Formula  Space group  System  Method  Remark  Result
cyclo[CH₂CH₂CH₂CHCH]* → cyclo[CH₂CH₂CHCHCH]* + H* on Si-terminated tetragonal MoSi₂(112)  -  -  harmonic transition-state theory on rev-vdW-DF2  this method missed its lab check on barriers; the surface itself rearranges  log10 of the backward rate constant in s⁻¹ (300 °C, per site at unit coverages) 6.5
SiO2 on relaxed Si0.25Ge0.75(001)  -  mean line of the regular Si atoms inside the Si0.25Ge0.75 in a stack  PBEsol ΔSCF on HSE06 geometries  one small model of the interface; the alloy is an ordered stand-in  core-level Si 2p binding energy (from the valence band maximum of Si0.25Ge0.75, calibrated to one measured line) 100.13 eV
amorphous Ga-Zn oxide (Ga:Zn = 5:1)  -  Zn atom (neighbours O at 1.86, 1.98, 2.03 and 2.08 Å; nearest metal Ga at 2.67 Å; 4.87 Å from the defect) at an O vacancy holding one H (charge 0; as H on metal; the missing O was bonded to 3 Ga; nearest metals Ga at 1.6 Å, Ga at 1.8 Å, Ga at 2.0 Å, Ga at 3.5 Å and Ga at 3.5 Å)  r2SCAN meta-GGA  not checked against measurements; a learned potential made the glass; the structure isn't a minimum in HSE06; the isotropic part lacks core polarization; this form is never the stable one in HSE06  isotropic ⁶⁷Zn hyperfine coupling 14.6 MHz; principal ⁶⁷Zn hyperfine value (smallest in size) 13.7 MHz; principal ⁶⁷Zn hyperfine value (middle in size) 14.1 MHz; principal ⁶⁷Zn hyperfine value (largest in size) 15.9 MHz
MnP-type MoAs  -  r2SCAN structure, axes b < a < c  HSE06 + Boltzmann transport with a constant relaxation time  the same calculation in r2SCAN missed its lab check on Hall coefficients for a constant mean free path  ordinary weak-field Hall coefficient at 295 K (negative if electron-like) (field along a) -2.03 ×10⁻¹⁰ m³/C; ordinary weak-field Hall coefficient at 295 K (negative if electron-like) (field along b) -6.24 ×10⁻¹⁰ m³/C; ordinary weak-field Hall coefficient at 295 K (negative if electron-like) (field along c) 3.43 ×10⁻¹⁰ m³/C; ordinary weak-field Hall coefficient at 295 K (negative if electron-like) (averaged over directions) -1.61 ×10⁻¹⁰ m³/C
the reaction Ir(cyclo[CCHCHCHCH])* → Ir* + cyclo[CCHCHCHCH]* on Si-terminated IrSi(011) (axes b < a < c)  -  -  optB88-vdW//rev-vdW-DF2  this method puts whole depositions too far uphill  reaction energy (each species adsorbed separately) 1.08 eV
amorphous InGaZnO₄ surface with an OH density of 6.9 nm⁻²  -  reaction O-SnBr3* + H2O → O-SnBr2(OH)* + HBr (co-reactant's ligand exchange; following O-H* + SnBr4 → O-SnBr3* + HBr; the grafted Sn is bonded to two O of the surface), 1.16 nm² cell  r2SCAN+rVV10  not checked against measurements; one patch of a glass that a learned potential made  adsorption energy before reaction (negative if bound) -1.09 eV; reaction energy (from the separated reactants to the separated products) 1.03 eV; reaction energy (from the separated reactants to the separated products, at the best site found) 0.19 eV; reaction energy (from the separated reactants to the adsorbed products, before desorption) 0.63 eV; desorption energy of the gaseous product 0.41 eV
NiAl  Pm-3m, cubic  freestanding 1.86 nm thick membrane with (100) surface orientation, made, 13 atomic layers, both faces Al-terminated, 300 K, current along [011]  RPBE on rescaled r2SCAN geometries  not checked against measurements  ballistic conductance per width (Fermi level shifted by -0.2 eV) 24.5 G₀/nm; ballistic conductance per width (Fermi level shifted by -0.1 eV) 23.5 G₀/nm; ballistic conductance per width (Fermi level shifted by +0.1 eV) 24.8 G₀/nm; ballistic conductance per width (Fermi level shifted by +0.2 eV) 24.5 G₀/nm
the reaction Pt(acac)2(g) + SiH3CH3(g) → PtSi(s) + 2 CH3C(O)CHCCH2(g) + HCHO(g) + 2 H2(g) + H2O(g)  -  acac: acetylacetonate  optB88-vdW//rev-vdW-DF2  this method missed its lab check, putting depositions too far uphill  electronic reaction energy 3.05 eV; reaction free energy with each gas at 1 bar (200 °C) -0.44 eV; reaction free energy with each gas at 1 bar (300 °C) -1.07 eV; reaction free energy with each gas at 1 bar (400 °C) -1.70 eV
bcc Mo(110)/melt-quenched MoO₃/bcc Mo(110) junction with a MoO₃ thickness of about 7 Å  -  the lowest in energy of 3 small samples, listed from the bottom up, close-packed rows parallel  PBEsol + Landauer transport  the same calculation in r2SCAN missed its lab check on sharp joins of pure metals; a learned potential made the glass; the film has reacted with the leads; its magnetic state is unsure  specific resistance of one spin channel alone (spin up) 11.3 fΩ m²; specific resistance of one spin channel alone (spin down) 12.6 fΩ m²
amorphous In-Ga-Zn oxide (In:Ga:Zn = 4:2:3)  -  O atom (bonded to 2 In and 1 Ga; 2.91 Å from the defect) at interstitial H (charge -1; as a hydroxyl; nearest metals In at 2.4 Å, In at 2.5 Å, Ga at 2.9 Å, Ga at 2.9 Å and In at 3.1 Å)  LAK on r2SCAN geometries  such values missed their lab check; a learned potential made the glass; it may ionize in a larger cell; metals trap two of the electrons, and in HSE06 such forms are almost never as stable as charge +1; includes a lasting rearrangement of the glass  quadrupole coupling C_Q of ¹⁷O 4.94 MHz
gas-phase reaction ZnEt2 → ZnEt + Et  -  -  a collision-limit estimate on ωB97M(2)//PBE0-D3(BJ)  not checked against measurements  log10 of an upper bound on the high-pressure rate constant in s⁻¹ (200 °C) -11.9; log10 of an upper bound on the high-pressure rate constant in s⁻¹ (300 °C) -6.4; log10 of an upper bound on the high-pressure rate constant in s⁻¹ (400 °C) -2.6
oxygen vacancy with incorporated nitrogen near the interface between amorphous HfO₂ and the amorphous In₂O₃ beneath it  -  1.0 Å into the amorphous HfO2 from interface 1  r2SCAN meta-GGA  one site in one model; includes a wider rearrangement of the stack; the same calculation in HSE06 missed its lab check  transition level above valence band of amorphous In2O3 (+4/+2) 1.01 eV; transition level above valence band of amorphous In2O3 (+2/-1) 1.02 eV